DFT results

| crystal | space group | system | theory | density of states within about 0.4 eV of the Fermi level [states/eV per atom] |
|---|---|---|---|---|
| HfPdCu | P4/nmm, #129 | neutral Pd-on-Hf antisite defect (Pd(Hf)), simulation box of 24 atoms | PBEsol | 0.471 |